formula & space group & method & result \\
\hline
cubic Ba$_{3}$Bi$_{4}$O$_{12}$ & Im$\bar{3}$m, no. 229 & DFT-r2SCAN & density ρ 7.63 g/cm3; energy above the lowest-energy combination of other phases 21 meV per atom; cohesive energy E$_{c}$ 4.34 eV atom⁻¹; total density of states (TDOS) at E$_{F}$ 0.08 per eV per atom \\
DySi3O & P21/m & r²SCAN+rVV10 & density ρ 4.63 g/cm3; energy above the lowest-energy combination of other phases 113 meV per atom \\